Simulation summary

According to DFT (LDA), ε-bismuth oxide (+3% equibiaxial strain in (100), other strain components zero) has an E_strained − E_unstrained of 10.71 meV/atom and an average in-plane stress (σxx + σyy)/2 (tensile > 0) of 3.143 GPa.